First-principles data

orthorhombic Pca2_1 Hf0.5Zr0.5O2 with Gd and Ga on 6.25% and 6.25% of the cation sites and compensating V_O on 3.12% of the O sites, stress-free, Hf14Zr14Gd2Ga2O62 SQS supercell, one configuration by r2SCAN+rVV10 → orientationally averaged static dielectric constant, clamped cell 24.9, static k value along the long a-axis at fixed strain 19.9, b-axis static k value at fixed strain 24.7, static relative permittivity εr along the polar c-axis at constant strain 30.0
amorphous In-Ga oxide (In:Ga = 1:2), In atom (bonded to 6 O; 2.66 Å from the defect) at interstitial H (charge -1; as a hydroxyl; nearest metals In at 2.6 Å, In at 2.7 Å, Ga at 2.9 Å, Ga at 3.0 Å and Ga at 3.2 Å) by HSE06 on r2SCAN geometries (remark: such values missed their lab check, which had only other elements; a learned potential made the glass; metals trap two of the electrons, and in HSE06 such forms are almost never as stable as charge +1; includes a lasting rearrangement of the glass) → ¹¹⁵In NMR quadrupolar coupling parameter C_Q 157 MHz
SiI3N(CH3)2(a) → SiI2N(CH3)2(a) + I(a) step on the C49-TiSi2(021) slab terminated by Si (bulk cell with a < c < b) by optB88-vdW//rev-vdW-DF2 (remark: the same calculation in rev-vdW-DF2 missed its lab check) → activation barrier relative to the adsorbed reactant 0.28 eV, apparent activation barrier, referenced to the gas-phase reactant -0.69 eV
cubic In3AlAs4 (P-43m, no. 215), Ni_i center, atomically ordered alloy by r2SCAN+rVV10 with HSE06 band edges (remark: a lower state may be missing) → zero-phonon transition energy for hole capture by the q = 0 defect 0.54 eV
aqueous cleavage of the Si-H bond of Si(SiH3)3-H (a cluster model of silicon) by water (helped by F⁻), with 3 extra explicit water molecules and 1 M etchant, via an associative route by DLPNO-CCSD(T)/CBS//B3LYP-D4 plus ωB97M-V/SMD solvation (remark: this method missed its lab check) → free energy of activation ΔG_act (25 °C, max. rise from reactants or any prior minimum) 139.4 kJ mol⁻¹, log10 of the per-bond transition state theory rate in s⁻¹ at 25 °C in 1 M etchant -11.6
gaseous V(NH2)2, name: diamidovanadium by ωB97X-D3(BJ) → distance from the vanadium centre to a ligand nitrogen atom 1.899 angstrom, bond angle ∠(N–V–N) 140 °
amorphous indium zinc oxide with an atomic In:Zn ratio of 1:1, O atom (neighbours Zn at 1.87 Å (which has 4 O), Zn at 2.00 Å (4 O), In at 2.23 Å (5 O), In at 2.40 Å (6 O)), sample 1, generated by quenching, no defect introduced, smeared by 1 eV, energy axis anchored to the peak position measured for ZnO by LAK with a full core hole on r2SCAN geometries (remark: such values missed their lab check; a learned potential made the glass) → onset energy of the oxygen K-edge NEXAFS spectrum at the 0.25 Mb level 531.71 eV, center of gravity of the O K-edge absorption from 528 to 548 eV 538.49 eV, O K-edge XAS peak position (1st of 5 peaks) 533.1 eV, O K-edge NEXAFS peak energy (2nd peak out of 5) 534.5 eV, O K-edge photoabsorption peak location (no. 3 of 5) 536.9 eV, oxygen K-edge absorption peak energy (4th of 5 peaks) 541.0 eV
argutite (germania), v_Ge center, charge -2, spin 1, about Ci symmetry, nucleus: Ge with 6 O at 1.77 to 1.95 Å, 3.5 Å from the atom with the most spin, mean of 2 alike by DFT-HSE06 → CQ(⁷³Ge) 47.8 MHz, quadrupolar asymmetry parameter ηQ 0.48, net unpaired spin inside the atomic Voronoi polyhedron -0.001 electrons